Calculated properties

tetragonal Sc3Pd2Au in P4/mmm, #123; LDA; formation energy from the elements -0.88 eV atom⁻¹
tetragonal Ta3Mo2 in I4/mmm, #139; LDA; mean atomic volume 16.3 Å^3/atom
K2CaZn2Te4 in C2/m, on the lattice of K2CaCd2Te4; r²SCAN; mean nearest-neighbour distance 2.939 Å; avg. NN distance at the Zn site (4 neighbors) 2.733 Å
tetragonal AgIn4AlSe8 in P-42m, #111; optB86b-vdW; formation energy from the elements -0.52 eV atom⁻¹
rhombohedral Cs3AuSeS in R3c, #161; GGA-PBEsol; electron effective mass m* 0.45 m₀
tetragonal CrNi3Zn2 in P4/mmm, #123, on the lattice of MoNi3Zn2; mBEEF; DOS within ~0.2 eV of E_F 0.716 states/eV per atom
monoclinic Ba2SiF8 in C2/m, #12; r²SCAN; mean atomic volume 16.5 Å^3/atom
MgCu4Sn in F-43m, -1% biaxial strain in the (001) plane; HSE; mean atomic volume 14.5 Å^3/atom
cubic Mn2FePb in F-43m, #216; HSE (remark: not the ground state); lowest ω_opt(Γ) (< 0 if imaginary) 95.31 1/cm
rhombohedral BaSiF6 in R-3m, #166, +3% uniaxial strain along [0001]; HISS (remark: without LO-TO splitting); highest optical phonon frequency at Γ 732 1/cm
monoclinic TaNbAsN in Pc, #7; HISS; mean atomic volume 16.0 Å^3/atom
rhombohedral YAuSe2 in R-3m, #166; WC; formation energy from the elements -1.07 eV atom⁻¹
orthorhombic ordered Be2Zr0.5Ti0.5 in Immm, #71; GGA-PBEsol; theoretical bandgap 0.00 eV
orthorhombic ScPt in Cmcm, #63; HSE; DOS within ~0.2 eV of E_F 0.526 states/eV per atom; average v_F 5.132 10⁵ m/s
trigonal ZrPd2O6 in P-31m, #162, +1% uniaxial strain along [1-100], other dimensions held; HSE; theoretical bandgap 2.69 eV
monoclinic Sc3AsS2Se4 in Cm, #8; r2SCAN+D3(BJ); mean atomic volume 22.7 Å^3/atom
orthorhombic MoWN in Pmmn, #59; GGA-PBEsol; formation energy from the elements -0.34 eV atom⁻¹
orthorhombic Ta2Mo2CN in Imm2, #44; PET-OMat-S (machine-learned potential); formation energy from the elements -0.42 eV atom⁻¹
orthorhombic BaHgSe2 in Amm2, #38, +1% uniaxial strain along [100]; EV93; mean electronic dielectric constant ε_∞ 6.687; directionally averaged long-wavelength refractive index 2.586
TiNbMo2 in Pm; GGA-PBEsol; room-temperature resistivity 15.7 μΩ cm
tetragonal HfPdAl2 in P4/mmm, #123; r²SCAN; theoretical bandgap 0.00 eV
orthorhombic SrPdZn2In in Imm2, #44; AM05; DOS within ~0.2 eV of E_F 0.521 states/eV per atom
tetragonal Cu4InAu3Sn4 in I-42m, #121; GGA-PBEsol; mean atomic volume 19.2 Å^3/atom
MnP-type PdSi in Pnma, #62; r²SCAN; distance from Pd to its farthest first-shell neighbor 2.913 Å